DFT results

Mn$_2$Fe$_3$Al (P4/mmm, No. 123) was studied in PET-OMat-S (machine-learned potential), where its C44 equals 144.8 GPa, its Poisson's ratio (Voigt–Reuss–Hill average) equals 0.287, its longitudinal sound velocity v$_l$ (polycrystalline) equals 6.769 km s⁻¹, its transverse wave speed c$_T$ in a polycrystalline solid equals 3.698 km s⁻¹ and its Debye temperature from elastic wave velocities equals 547.5 K.
Within SevenNet-0 (machine-learned potential), orthorhombic CsPbBr$_3$ (Pnma, No. 62) is found to have an E$_{form}$ of -1.44 eV per atom.
Within WC, Cu$_5$Pb (C2/m, No. 12) (remark: doubtful: it includes the strain energy of another functional's geometry) is found to have an E$_{form}$ of 0.20 eV per atom.
Zn$_5$HgS$_6$ (P1, No. 1) was studied in PET-OMAD-S (machine-learned potential), where its lowest optical phonon frequency at Γ (imaginary shown as negative) equals 22.72 cm⁻¹.
2H-WTe$_2$ (under uniaxial strain of -0.75% in the [11$\bar{2}$0] direction) was studied in rev-vdW-DF2, where its volume per atom equals 25.3 Å3/atom.
Cu$_2$ZnGeSTe$_3$ (Amm2, No. 38) (at 1.5 GPa) was studied in WC, where its N(E) within ~0.4 eV of E$_F$ equals 0.349 states/eV per atom.
Within EAM (force field), Mo$_6$Co$_7$ μ phase (+2.4% [0001] uniaxial strain, lateral dimensions fixed) is found to have a strain energy per atom of 5.824 meV atom⁻¹ and a longitudinal stress in uniaxial tension (+) or compression (−) of 5.555 GPa.
Sc$_2$V$_3$Fe (P6$_3$/mmc, No. 194) (using the Sc$_2$Mn$_3$Fe cell parameters) was studied in r²SCAN, where its calculated band gap equals 0.00 eV.